{"formula": "Ga₂O₃ (amorphous)", "case": "one triplet O2 molecule, most favorable site in one cell, center to nearest glass atom 2.59 Å before insertion, shortest contact after insertion 2.58 Å for O–O", "xc": "rev-vdW-DF2 on r2SCAN+rVV10 geometries", "remark": "not checked against measurements; a learned potential made the glass; the search can miss sites where the gas takes an electron or reacts", "gas insertion energy E_ins (w.r.t. the free gas, negative for binding) [eV]": 0.13}
{"formula": "W interstitial in hydrogenated amorphous silicon (a-Si:H, 10 at.% H)", "case": "in charge state +2, EF = (E_VBM + E_CBM)/2, averaged over the most favourable site per cell", "xc": "PBEsol on r2SCAN geometries", "remark": "not checked against measurements; a learned potential made the glass; charge or spin leaves the guest in some cells; an electronic state is unsure", "solution energy referenced to bulk W [eV]": 0.66, "E_sol (ref. free W atom) [eV]": -8.48}
{"formula": "ruthenium monosilicide", "sg": "Pm3̄m, #221", "case": "substitutional tin on the silicon site (SnSi), chemical potentials bounded by the elemental phases or spontaneous vacancy formation, competing compounds not considered", "xc": "PBEsol on r2SCAN geometries", "remark": "not checked against measurements", "defect formation energy of dissolved Sn, Ru-rich chemical potentials, bulk Sn reference [eV]": 1.45, "defect formation energy of dissolved Sn, Si-rich chemical potentials, bulk Sn reference [eV]": 2.37}
{"formula": "TaN", "sg": "P-62m", "case": "Zn on N's site, rich limits set by the pure elements or spontaneous vacancies, ignoring other compounds", "xc": "RPBE on r2SCAN geometries", "remark": "not checked against measurements; may not be converged with the cell's size", "defect formation energy of dissolved Zn, Ta-rich chemical potentials, bulk Zn reference [eV]": 5.35, "defect formation energy of dissolved Zn, N-rich chemical potentials, bulk Zn reference [eV]": 7.31}
{"formula": "an extra Ti atom in amorphous Ga2O3", "case": "charge +4, Fermi level at mid-gap, mean over cells' lowest sites", "xc": "PBEsol on r2SCAN geometries", "remark": "not checked against measurements; a learned potential made the glass", "solution energy referenced to bulk Ti [eV]": -6.75, "E_sol (ref. free Ti atom) [eV]": -12.57}
{"formula": "TaC", "sg": "Fm-3m", "case": "I trapped at a vacancy of C, I next to 6 Ta and 12 C, including the vacancy's formation, I taken from I2 gas, removed C referred to the pure element", "xc": "r2SCAN+rVV10 on rescaled r2SCAN geometries", "remark": "not checked against measurements; the small cell strains the trapped impurity, raising its energy", "heat of solution without zero-point correction [eV]": 9.23, "dissolution energy with r2SCAN zero-point correction [eV]": 9.26}
{"formula": "PtAl2", "sg": "Fm-3m", "case": "interstitial Cl, most stable site, Cl takes a site of Pt and pushes that atom out, Cl next to 8 Al, host Pt displaced off the lattice sites, Cl taken from HCl with release of H2", "xc": "PBEsol on rescaled r2SCAN geometries", "remark": "not checked against measurements; the lowest interstitial has a host atom off its site, which may take a high barrier to reach; in the undisturbed crystal it would dissolve less, bind to vacancies much more strongly and perhaps move faster", "heat of solution without zero-point correction [eV]": 1.21, "dissolution energy with r2SCAN zero-point correction [eV]": 1.19}
{"formula": "tantalum", "sg": "Im3̄m, #229", "case": "substitutional zinc impurity (ZnTa)", "xc": "RPBE on r2SCAN geometries", "remark": "not checked against measurements", "solution energy of Zn relative to bulk Zn [eV]": 0.41}